DFT results

Co₇Pt₆ (No. 166) was studied in r²SCAN, where its d ln M/d ln V equals 0.32 and its bulk modulus equals 228 GPa.
Within r²SCAN, Ca2Pt4Ge3P (P-4m2) is found to have a density of states at the Fermi energy including spin-orbit interaction of 0.45 per eV per atom.
Zr₃CoNiIrAl₃ (No. 174) was studied in r²SCAN (remark: metallic, and in good metals electrons carry most of the heat), where its electronic thermal conductivity from the Wiedemann–Franz law at 300 K equals 19 W m⁻¹ K⁻¹, its B/G equals 2.34, its compressional wave velocity equals 5.65 km s⁻¹, its vt equals 2.95 km s⁻¹, its average elastic wave velocity vm equals 3.30 km s⁻¹, its Debye temp. equals 387 K and its minimal lattice thermal conductivity (k_min) equals 1.0 W m⁻¹ K⁻¹.
NaTeI₄ (No. 119) was studied in r2SCAN+rVV10, where its interband part of Im ε(ω) at a photon energy of 0.5 eV equals 5.7, its interband part of Im ε(ω) at a photon energy of 0.75 eV equals 1.8, its interband part of Im ε(ω) at a photon energy of 1 eV equals 4.0, its interband part of Im ε(ω) at a photon energy of 1.25 eV equals 5.0, its interband part of Im ε(ω) at a photon energy of 1.5 eV equals 4.3 and its interband part of Im ε(ω) at a photon energy of 2 eV equals 2.5.
Within r2SCAN+U, La₂CoMnO₆ (No. 148) is found to have an effective density of states in the valence band at 300 K of 7.2e+19 cm⁻³, a ΔE to next VB (same spin) of 0.04 eV and an energy distance to the opposite-spin VBM of 0.19 eV.
Mn2ZrNbO8 (Cmmm) was studied in r2SCAN+U, where its maximum spin moment within an atomic sphere equals 3.06 μ_B.
Within r2SCAN+rVV10, CsRbTlCl₃ (No. 11) is found to have a me* (DOS) of 7.8 m0, an electron effective density of states (Nc) at 300 K of 5.5e+20 cm⁻³, an energy of the next conduction band above the lowest one of 0.00 eV, a hole mass of 11 m0, a valence band DOS mass of 14 m0 and an effective density of states in the valence band at 300 K of 1.3e+21 cm⁻³.
Within HSE06, CsLaNiBr₆ (No. 149) is found to have a calculated smallest direct band-gap energy Eg,dir of 4.10 eV.